First-principles data

Within PET-OMat-S (machine-learned potential), TaTi2W3 (space group P4/mmm) is found to have a c44 of 35.39 GPa, a Poisson's ratio (Hill) of 0.418, a polycrystalline longitudinal sound velocity of 4.133 km/s, a transverse acoustic velocity v_T in polycrystalline form of 1.552 km/s and a Debye temperature from elastic wave velocities of 206.4 K.

Within DFT-PBEsol, monoclinic ZnN6 (space group C2) (+2% uniaxial strain parallel to [100]) is found to have a wavenumber of the lowest-lying optical phonon at the Brillouin zone centre (negative if imaginary) of 57.81 cm^-1, a one-third of the trace of the high-frequency dielectric tensor of 3.074 and a polarization-averaged long-wavelength refractive index of 1.753.

Within DFT-PBEsol, orthorhombic Rb2AuBr (space group Cmcm) is found to have a mean atomic volume of 37.9 A^3/atom.

BaTe3 (space group P-421m) was studied in WC, where its calculated E_g equals 0.56 eV.

Within HSE12s, tetragonal Ir5Pt (space group P4/mmm) is found to have a calculated E_g of 0.00 eV.

trigonal Hf2TiS6 (space group P-3m1) (-1% biaxial strain parallel to (0001)) was studied in r2SCAN+D3(BJ), where its wavenumber of the lowest-lying optical phonon at the Brillouin zone centre (negative if imaginary) equals 20.88 cm^-1.

Within SCAN, rhombohedral ordered W1.5Mo1.5Al (space group R32) is found to have a formation energy per atom of -0.17 eV atom⁻¹.

Ta2Mn3Be (space group R-3m) was studied in DFT (LDA), where its N(E) within ~0.2 eV of E_F equals 1.164 states/eV per atom.

rhombohedral CsNO3 (space group R3m) was studied in DFT-HSE06, where its calculated E_g equals 5.23 eV.

tetragonal Nb3IrPt2 (space group P4/mmm) was studied in DFT-PBEsol (remark: without LO-TO splitting), where its highest optical phonon frequency at Γ equals 231 cm^-1.

Cu2Ga2STe3 (space group C2) (-1% biaxial strain in the (001) plane) was studied in DSH+SOC, where its calculated E_g (direct) equals 1.650 eV.

Within DFT-PBEsol, stannite-type Cu2HgGeS4 is found to have a formation energy per atom of -0.34 eV atom⁻¹.

rhombohedral Si3C (space group R3m) (under 7.5 GPa pressure) was studied in GFN1-xTB (tight binding), where its N(E) within ~0.2 eV of E_F equals 0.155 states/eV per atom and its Fermi velocity averaged over the Fermi surface equals 3.908 10⁵ m/s.

tetragonal ZrTiRu (space group I4mm) was studied in DFT-PBEsol, where its orientation-averaged ρλ product equals 9.102 10⁻¹⁶ Ω m², its ρ_0λ within the basal plane equals 7.415 10⁻¹⁶ Ω m², its ρ × λ parallel to the c axis equals 16.71 10⁻¹⁶ Ω m², its Poisson's ratio (Hill) equals 0.310, its polycrystalline longitudinal sound velocity equals 5.650 km/s and its transverse acoustic velocity v_T in polycrystalline form equals 2.963 km/s.

Within HISS, tetragonal CoPt8 (space group I4/mmm) is found to have a N(E) within ~0.2 eV of E_F of 0.446 states/eV per atom, a spin polarization near E_F of -20.34 % and a maximum local spin moment of 2.558 μB.

Within r2SCAN+D3(BJ)-ATM+SOC, antiperovskite Ti3InN (+2% (001) biaxial strain, out-of-plane dimension fixed) is found to have an E(ε) − E(0) of 10.32 meV atom⁻¹ and a direction-averaged in-plane stress σ_ip (positive for tension) of 5.657 GPa.